According to DFT-HSE06, c-BN has a calculated energy gap of 5.80 eV. As measured, it has a band gap of 6.4 eV (cubic).
According to DFT-HSE06, a 2D sheet of SnZrS4 (P2/m, #10) (2 ML) has a calculated energy gap of 1.03 eV.